Computed values

formula	symmetry	system	theory	result
La3SbS3	Cc	-	DFT-r2SCAN	calculated least direct gap 1.01 eV
Ba4Al5	P-3m1	compare: structure	BEEF-vdW against the same structure	energy in BEEF-vdW above the lower structure in its try's report 26 meV per atom